First-principles data

| Formula | Space group | System | Functional | Remark | Result | measured |
|---|---|---|---|---|---|---|
| α-ZrSi | Pnma | (010) surface, 3.8 Å film | GGA-PBEsol | - | average distance from each atom to its closest neighbor 2.549 angstrom; distance between the top and bottom atomic planes of the slab 2.056 angstrom; closest atom–atom distance 2.392 angstrom | - |
| ZrSiC2 | P3m1 | N substituting for C (site 2 of 6), 1 in 24 | GGA-PBEsol | - | substitution energy -1.24 eV | - |
| NiCo2Si6 | No. 164 | - | GGA-PBEsol | - | a 3.771 angstrom; unit-cell parameter c 9.199 angstrom | - |
| 2H-GaS | - | isolated sheet, number of layers: 2 | PBE0@PBE | - | ionization potential (IP) 6.78 eV | GaS (P63/mmc): ionisation energy = 6.5 eV |
| NiRu | No. 123 | (110) surface plane, 9.1 Å slab | r²SCAN | - | average distance from each atom to its closest neighbor 2.507 angstrom; distance between the top and bottom atomic planes of the slab 7.161 angstrom; closest atom–atom distance 2.475 angstrom | - |
| BiSbSeTe2 | No. 160 | - | PET-MAD-S 1.6+D3(BJ) (machine-learned potential) | without LO-TO splitting | highest phonon wavenumber at q = 0 (without LO–TO splitting) 182 cm-1 | - |
| CSi3 | No. 8 | - | r²SCAN | - | mass density 2.649 g/cm^3; average distance from each atom to its closest neighbor 1.959 angstrom; a 12.55 angstrom; cell parameter along the b axis 3.378 angstrom; unit-cell parameter c 5.699 angstrom; lattice angle β of the conventional cell 93.01 ° | - |
| Ga3SbS4 | No. 139 | - | GGA-PBE | - | calculated E_g 0.00 eV | - |
| Ga5InP6 | No. 8 | (010) surface plane, 17.5 Å slab | MACE-MPA-0 (machine-learned potential) | - | surface energy per unit area 0.68 J/m^2 | - |
| InOBr | No. 59 | isolated sheet, 1 layer thick | PBE+D3(BJ) | - | ionization potential (IP) 7.16 eV | - |
| ordered MoS1.25Te0.75 | No. 156 | Se-for-S substitution (site 1 of 5), substituted fraction x = 1/20 | PBE+D3(BJ) | - | substitution energy 0.37 eV | - |
| ordered Sn0.5Si0.5O2 | No. 65 | (010) surface plane, 12.9 Å slab | rev-vdW-DF2 | - | ionization potential (IP) 7.48 eV | - |